DFT results

crystal & space group & method & formation enthalpy [eV/atom] \\
\hline
Ni$_2$Ge$_3$O$_8$ & R$\bar{3}$m, #166 & r²SCAN+U & -1.64 \\